crystal  symmetry  system  method  dNN(H) at the dislocation core [Å]  Löwdin charge on H at the dislocation core [e]  lowest-energy site to core center distance [Å]  excess Voronoi volume of its most stable site in the clean dislocation core [%]
Pt  Fm-3m  interstitial H at the 1/2⟨110⟩ 60° dislocation, Burgers vector 1/2⟨110⟩, line along ⟨110⟩, glide plane (111), one defect per 8.3 Å of line  PBEsol  1.79  -0.11  2.1  4.5